Task: estimate the GGA-PBEsol result for a (11-20) film of Ge3C (about 7 Å thick ({110} on the underlying cubic axes), with Si for the outermost Ge).
Answer: density of states within about 0.2 eV of the Fermi level 0.431 states/eV per atom

Q: What does LDA give for hexagonal AlHf₄C₂Se in P6̄m2, hexagonal?
A: The density of states within about 0.2 eV of the Fermi level is 0.202 states/eV per atom.